Simulation summary

Calculations on a Hf atom (bonded to 6 O at 1.96 to 2.45 Å; 5.5 Å into the amorphous HfO2 from the electrode's outer plane) in a stack of TiN(001)/amorphous HfO2/TiN(001) with an excess of 5.2 O atoms nm⁻² with PBEsol ΔSCF on r2SCAN geometries (remark: atoms' shifts narrowly missed their lab check; one small model of the interface; the stack has a lower, rebuilt form; the oxide's binding energies are probably too high) yield an offset of the solid's Fermi-referenced Hf 4f binding energy from the vacuum-referenced Hf 4f ionization energy of gaseous HfF4 of -8.86 eV.